DFT results

Q: What does DFT-r2SCAN give for silver containing dissolved palladium at 650 kelvin?
A: The GB segregation free energy is -0.023 eV, the strongest segregation energy is -0.025 eV and the volume change per dissolved impurity atom is -3.04 Å^3.

Q: What does DFT-r2SCAN give for Ag in Al at 600 K?
A: The GB segregation free energy is -0.218 eV, the strongest segregation energy is -0.273 eV and the volume change per dissolved impurity atom is 1.89 Å^3.

Task: estimate the DFT-r2SCAN result for copper containing dissolved zirconium at 450 kelvin.
Answer: GB segregation free energy -1.07 eV, strongest segregation energy -1.22 eV and volume change per dissolved impurity atom 11.8 Å^3

Task: estimate the DFT-r2SCAN result for copper containing dissolved rhenium at 700 kelvin.
Answer: GB segregation free energy -0.270 eV, strongest segregation energy -0.362 eV and volume change per dissolved impurity atom 4.50 Å^3

Q: What does DFT-r2SCAN give for Ni in Cu at 600 K?
A: The GB segregation free energy is -0.041 eV, the strongest segregation energy is -0.027 eV and the volume change per dissolved impurity atom is -1.34 Å^3.

Task: estimate the DFT-r2SCAN result for Nb in Cu at 850 K.
Answer: GB segregation free energy -0.668 eV, strongest segregation energy -0.826 eV and volume change per dissolved impurity atom 8.15 Å^3

Q: What does DFT-r2SCAN give for W in Cu at 800 K?
A: The GB segregation free energy is -0.328 eV, the strongest segregation energy is -0.516 eV and the volume change per dissolved impurity atom is 5.81 Å^3.

Task: estimate the DFT-r2SCAN result for copper containing dissolved iridium at 700 kelvin.
Answer: GB segregation free energy -0.122 eV, strongest segregation energy -0.261 eV and volume change per dissolved impurity atom 3.79 Å^3